Simulation summary

PET-OMat-S (machine-learned potential) run on ordered K0.75Na0.25Pb2 [P3m1] finished: atomic volume = 35.8 Å³ per atom
GW (G0W0 from PBE) run on aluminum thiophosphate [P-42c] finished: calculated VBM–CBM gap = 4.03 eV
DFT (PBEsol) run on Ga1 P6 Sb1 [R3m], -2% equibiaxial strain in (0001) finished: DOS near EF (about ±0.2 eV) = 0.223 states/eV per atom, energy difference ΔE with respect to the unstrained lattice = 6.687 meV per atom, mean in-plane stress (negative in compression) = -2.789 GPa
DFT (PBE) run on Mn1 Ni1 O4 Pd2 [C2/m], constrained to the Pd2CoNiO4 lattice finished: DOS near EF (about ±0.2 eV) = 0.493 states/eV per atom, spin polarisation in the vicinity of the Fermi level = -11.65 %
GW (G0W0 from PBEsol) run on Li2 Nb1 S6 Ta1 [R3], -2% equibiaxial strain in (0001) finished: calculated VBM–CBM gap = 1.37 eV
r2SCAN meta-GGA run on zinc aluminum selenide [I-4], -3% strain along the [001] axis, no transverse cell relaxation finished: orientationally averaged effective hole mass (harmonic average) = 0.457 m_0, energy difference ΔE with respect to the unstrained lattice = 4.807 meV per atom, uniaxial stress (tension positive) = -2.154 GPa
LAK run on Cr3 Si4 V1 [R3] finished: DOS near EF (about ±0.2 eV) = 0.791 states/eV per atom
PET-OMat-S (machine-learned potential) run on Cs4SnS4 [P-43m] finished: atomic volume = 40.3 Å³ per atom
PBE0 run on Al4PN3 [P-43m] (remark: doubtful: the step to a band edge, which was taken from another method's bands, may not hold here) finished: calculated VBM–CBM gap = 1.23 eV
DFT (PBE) run on C4 Pb1 Si3 [P3m1], uniaxially strained by +0.75% along [11-20] finished: frequency of the lowest Γ-point optical mode (negative values denote imaginary frequencies) = 90.55 cm-1
SevenNet-l3i5 (machine-learned potential) run on O1 Se1 Zr1 [P2_13] (remark: without LO-TO splitting) finished: maximum zone-center phonon frequency (no LO-TO splitting) = 526 cm-1
PET-OMAD-S (machine-learned potential) run on Au1 Si3 Sr1 [I4mm], +1.5% equibiaxial strain in (001) (remark: without LO-TO splitting) finished: maximum zone-center phonon frequency (no LO-TO splitting) = 360 cm-1